First-principles data

According to HSE06, Yb_Ba in BaCrS3 (barium chromium sulfide) [P6_3/mmc] (x_Yb = 25%) has a DOS within ~0.4 eV of EF of 0.305 states/eV per atom, a spin polarisation of the electronic states near the Fermi level of 46.54 %, a total spin magnetic moment of the cell of 8.122 μB and a largest local magnetic moment (spin contribution) of 2.364 μB.

At the PBEsol level, Co_In in φ-AgIn2 (sublattice concentration 1/16) shows a DOS within ~0.4 eV of EF of 0.462 states/eV per atom.

At the PBEsol level, Co_Pt (site 2 of 3) in ZrTi4Pt3Si8 (zirconium titanium platinum silicide) [Pm] (sublattice concentration 1/6) shows a DOS within ~0.4 eV of EF of 0.595 states/eV per atom.

At the MN15-L level, ZrCo5 intermetallic [F-43m] shows a DOS within ~0.4 eV of EF of 1.033 states/eV per atom, a spin polarisation of the electronic states near the Fermi level of -64.91 % and a largest local magnetic moment (spin contribution) of 2.103 μB.

At the r2SCAN+D3(BJ) level, N_O in Nb2O2F3 [C2/c] (sublattice concentration 1/8) shows a DOS within ~0.4 eV of EF of 0.325 states/eV per atom.

At the PBEsol level, Se_i^0 in Sn4S3Se4Te [R3m] (24-atom supercell) shows a DOS within ~0.4 eV of EF of 0.244 states/eV per atom.

At the SOGGA11 level, L12 ScIr3 [Pm-3m] shows a DOS within ~0.4 eV of EF of 0.901 states/eV per atom.

At the PBEsol level, Zn_In (next to 4 In, 4 Mg and 4 Y) in Mg2YIn3 intermetallic [C2/m] (sublattice concentration 1/18) shows a DOS within ~0.4 eV of EF of 0.405 states/eV per atom.

According to r²SCAN, NbCo intermetallic [P2_1/m] has a DOS within ~0.4 eV of EF of 0.705 states/eV per atom.

At the AM05 level, Mo_Nb^0 (site 2 of 2) in Nb3MoN4 (niobium molybdenum nitride) [P-6m2] (32-atom supercell) shows a DOS within ~0.4 eV of EF of 0.390 states/eV per atom.

At the PBEsol level, a neutral V vacancy (14-fold site) in V5B2Ge [I4/mcm] (32-atom cell) shows a DOS within ~0.4 eV of EF of 0.530 states/eV per atom.

At the r²SCAN level, Be_Ge in Hf2Ge (hafnium germanide) [I4/mcm] (sublattice concentration 1/8) shows a DOS within ~0.4 eV of EF of 0.543 states/eV per atom.

According to rev-vdW-DF2, Ru_Y^0 in LaYRu4 intermetallic [F-43m] (24-atom supercell) has a DOS within ~0.4 eV of EF of 1.438 states/eV per atom.

At the PBEsol level, V_Zr^0 in Zr2CoNi9 intermetallic [P4/mmm] (48-atom supercell) shows a DOS within ~0.4 eV of EF of 0.938 states/eV per atom, a spin polarisation of the electronic states near the Fermi level of -48.83 % and a largest local magnetic moment (spin contribution) of 2.002 μB.

At the optB88-vdW level, ZrWCoSi2 [I-4m2] shows a DOS within ~0.4 eV of EF of 0.888 states/eV per atom, a spin polarisation of the electronic states near the Fermi level of -19.31 % and a largest local magnetic moment (spin contribution) of 0.889 μB.

At the mBEEF level, Ga substituting for B in Sc2Ni6B [Fm-3m] (1 in 4) (remark: doubtful: the average over energy may be far from the value at the Fermi level itself, and can even change the other way) shows a DOS within ~0.4 eV of EF of 0.485 states/eV per atom.

According to PBEsol, D03 Fe3Ga has a DOS within ~0.4 eV of EF of 0.953 states/eV per atom, a spin polarisation of the electronic states near the Fermi level of -31.17 % and a largest local magnetic moment (spin contribution) of 2.437 μB. Experimentally, Fe3Ga (Fm-3m) has an ordered moment of 2.18 μB (for Fe, 298 K, site D).

At the SCAN+rVV10 level, Y3TiGa12 intermetallic [P4/mmm] shows a DOS within ~0.4 eV of EF of 0.397 states/eV per atom.

At the TASK level, Cu_Ga in Co3GaAl2 intermetallic [P4/mmm] (sublattice concentration 1/4) shows a DOS within ~0.4 eV of EF of 0.375 states/eV per atom.

At the HISS level, V_Y^0 in YCu3Ga2 intermetallic [Cmmm] (36-atom supercell) shows a DOS within ~0.4 eV of EF of 0.303 states/eV per atom.

At the OFR2 level, N_C (next to 3 V and 3 Zr) in Zr3V2C5 (zirconium vanadium carbide) [C2/m] (sublattice concentration 1/15) shows a DOS within ~0.4 eV of EF of 0.375 states/eV per atom.

According to PBEsol, Y3O (yttrium oxide) [R-3c] has a DOS within ~0.4 eV of EF of 1.057 states/eV per atom.

At the r²SCAN level, Gd3Ni3Al2Ga intermetallic [Amm2] shows a DOS within ~0.4 eV of EF of 0.664 states/eV per atom, a spin polarisation of the electronic states near the Fermi level of 3.76 % and a largest local magnetic moment (spin contribution) of 6.891 μB.

At the PBEsol level, Ru2Ni3Pt5Pd2 intermetallic [Imm2] shows a DOS within ~0.4 eV of EF of 1.496 states/eV per atom, a G_Hill of 103.4 GPa, a Hill-averaged Young's modulus of 274.2 GPa, a maximum phonon frequency at Γ (simulation cell) of 233.1 cm^-1, a largest local magnetic moment (spin contribution) of 0.030 μB and an enthalpy of mixing ΔH_mix from the P4/mmm end members RuPt4Pd and RuNi4Pd of -18.52 meV atom⁻¹.